DFT results

With PBE, we obtain for the neutral N self-interstitial in ordered Ta0.5Nb0.5N (P-6m2) (32-atom cell) a DOS near E_F (about ±0.4 eV) of 0.149 states/eV per atom.

With PBE, we obtain for Ag-site Cd (site 3 of 4) in silver aluminum telluride (Pm) (12.5% Cd) a DOS near E_F (about ±0.4 eV) of 0.467 states/eV per atom.

Calculations on Br-site I in zirconium tribromide (P63/mcm) (5.56% I) with PW91 (remark: doubtful) yield a DOS near E_F (about ±0.4 eV) of 0.297 states/eV per atom.

Calculations on the (11-20) surface of Y4AgHg2In (R-3m) (10.3 Å film) with r²SCAN+rVV10 yield a WF of 3.71 eV.

With LAK, we obtain for Th-site Zr in thorium hexaboride (Pm-3m) (1 in 4) (remark: doubtful: it includes the strain energy of another functional's geometry) an energy of substitution of 2.36 eV.

With LAK, we obtain for TaW2N3 (P-6m2) a DOS near E_F (about ±0.4 eV) of 0.451 states/eV per atom.

Calculations on the (100) surface of gamma-Nb4N3 (I4/mmm) (4.4 Å film) with PBEsol yield a surface energy σ of 1.76 J/m2.

With r²SCAN, we obtain for W-site Bi (site 1 of 7) in TaW7N8 (Pm) (1 in 14) an average distance from the dopant site to its 6 nearest neighbors of 2.850 Å and a volumetric strain based on volume per atom of 13.62 %.

With PBEsol, we obtain for palladium (remark: doubtful) a DOS near E_F (about ±0.4 eV) of 1.610 states/eV per atom.

With MACE-MPA-0 (machine-learned potential), we obtain for K3TaNbSbO9 (Amm2) a highest phonon frequency at q = 0 for the cell used in the calculation of 821.1 cm-1.

With rev-vdW-DF2, we obtain for an isolated sheet of α-germanium selenide (4 layers) a cleavage energy E_cl of 0.49 J/m2.

With revPBE, we obtain for a (100)-oriented PbGeSSe surface (Pmn21) (6.0 Å film) (remark: doubtful: the cell's symmetry or starting geometry may have kept it from a lower structure) a CBM depth below vacuum of 3.76 eV.

Calculations on a (110)-oriented film of gallium nitride (about 11 Å thick, with In for the outermost Ga) with PBEsol yield an ionisation energy of 4.75 eV.

Calculations on Sb substituting for Ge in Pd4Al3Ge (R3) (1 in 4) with PBE yield an energy of substitution of 0.85 eV.

Calculations on the neutral S vacancy (next to 3 Al and 1 Cu) in spinel CuAl5S8 (28-atom cell, from the pure elements) with r²SCAN (remark: doubtful: it includes the strain energy of another functional's geometry) yield a formation energy E_f of 4.31 eV.

With PBEsol, we obtain for alpha-gallium a DOS near E_F (about ±0.2 eV) of 0.228 states/eV per atom and an average electron speed at the Fermi level of 7.418 10⁵ m/s.

Calculations on ZrO2 (P42/nmc) with PBE yield a computed widest DOS gap near the Fermi level E_F of 4.016 eV and a computed E_gap (HOMO-LUMO) of 4.016 eV. As measured, ZrO2 (P42/nmc) has a band gap of 5.8 eV (tetragonal).

With PBEsol, we obtain for Sc-site Pb in a sheet of GeSc2Te4 (1 in 8) (remark: doubtful) a WF of 5.40 eV.

With PBEsol, we obtain for spinel titanium disulfide a computed E_g of 0.00 eV. Measurements on TiS2 (C6 (CdI2 type), P-3m1) find an optical gap of 0.7 eV (298 K, near-stoichiometric, slightly Ti-rich).

Calculations on an isolated sheet of 3R-molybdenum disulfide (3 layers) with PBE (remark: doubtful) yield a CBM depth below vacuum of 4.21 eV. As measured, MoS2 (P63/mmc) has an electron affinity of 4 eV.

With PBE, we obtain for the (001) surface of GeSiO4 (P21) (21.4 Å film) an ionisation energy of 8.07 eV.

Calculations on an isolated sheet of ordered Bi2S1.5Se1.5 (C2/m) (2 layers) with MACE-MPA-0+D3(BJ) (machine-learned potential) yield a cleavage energy E_cl of 0.34 J/m2.

With r²SCAN, we obtain for ordered Hf0.5Ti0.5SnO4 (Imm2) a mean separation ⟨d⟩ between tin and its 6 closest neighbors of 2.067 Å.

Calculations on an isolated sheet of ordered GeS0.5Se0.5 (P21/m) (1 layer) with PET-OMat-S (machine-learned potential) (remark: doubtful: it includes the strain energy of another functional's geometry) yield an E_form of -0.21 eV per atom.